First-principles data

Task: estimate the SevenNet-l3i5 (machine-learned potential) result for cubic CsK3Br4 in Im-3m.
Answer: bulk elastic modulus 15 GPa

Q: What does SevenNet-0 (machine-learned potential) give for orthorhombic CoCuAl2 in Pmc21?
A: The bulk elastic modulus is 129 GPa.